Task: estimate the r2SCAN+rVV10 result for PbRh (Pm-3m).
Answer: total magnetic moment per atom 0.0 μB/atom

Q: What does r2SCAN+D4 give for Br₂OTe (P2₁/m)?
A: The total magnetic moment per atom is 0.0 μB/atom.

Task: estimate the r2SCAN+rVV10 result for F₅H₄K (I4₁/a).
Answer: total magnetic moment per atom 0.0 μB/atom

Task: estimate the DFT-r2SCAN result for AcIr2P (Cmcm).
Answer: total magnetic moment per atom 0.0 μB/atom

Task: estimate the DFT-PBE result for Heusler Ru₂SiV.
Answer: total magnetic moment per atom 0.0 μB/atom

Task: estimate the DFT-PBE result for AlK₃Na₂O₄ (P4₂/nnm).
Answer: total magnetic moment per atom 0.0 μB/atom

Q: What does DFT-r2SCAN give for SrCeTa2O8 (C2)?
A: The total magnetic moment per atom is 0.0 μB/atom.

Q: What does r2SCAN+rVV10 give for Al₂AsS₂Tl (P-4m2)?
A: The total magnetic moment per atom is 0.0 μB/atom.